{"compound": "C5H6N4O3", "space_group": "P21/c", "method": "r2SCAN+rVV10", "formation energy [eV/atom]": -0.34}
{"compound": "Na3MnPu2S6", "space_group": "C2/m", "method": "r²SCAN", "formation energy [eV/atom]": -1.67}
{"compound": "Na4NiTeO6", "space_group": "P-1", "method": "r2SCAN+U", "formation energy [eV/atom]": -1.71}
{"compound": "YSc3Ga2", "space_group": "Immm", "method": "r²SCAN", "formation energy [eV/atom]": -0.47}
{"compound": "Sc4Co3Ga", "space_group": "P4/mmm", "method": "r²SCAN", "formation energy [eV/atom]": -0.40}
{"compound": "V2CrIr5", "space_group": "Pbam", "method": "r²SCAN", "formation energy [eV/atom]": -0.47}
{"compound": "RbK2PuF6", "space_group": "P21/c", "method": "r2SCAN+U", "formation energy [eV/atom]": -3.42}
{"compound": "NiCo(TeO3)2", "space_group": "C2", "method": "r2SCAN+U", "formation energy [eV/atom]": -1.20}
{"compound": "Fe3Rh12Ga", "space_group": "P4/mmm", "method": "r²SCAN", "formation energy [eV/atom]": -0.15}
{"compound": "KPuO2(NO3)3", "space_group": "C2/c", "method": "r²SCAN", "formation energy [eV/atom]": -1.16}
{"compound": "EuY3Se4", "space_group": "Pmmm", "method": "r²SCAN", "formation energy [eV/atom]": -2.08}
{"compound": "CaAgAsO4", "space_group": "I-4", "method": "r²SCAN", "formation energy [eV/atom]": -1.73}
{"compound": "Zr2Au6Al", "space_group": "C2/m", "method": "r²SCAN", "formation energy [eV/atom]": -0.52}
{"compound": "BaSrAsBr", "space_group": "R3m", "method": "r2SCAN+rVV10", "formation energy [eV/atom]": -1.86}
{"compound": "CdAsO2F", "space_group": "P21/m", "method": "r²SCAN", "formation energy [eV/atom]": -1.61}
{"compound": "Tl2AgCuBr6", "space_group": "P21/c", "method": "r2SCAN+U+rVV10", "formation energy [eV/atom]": -0.61}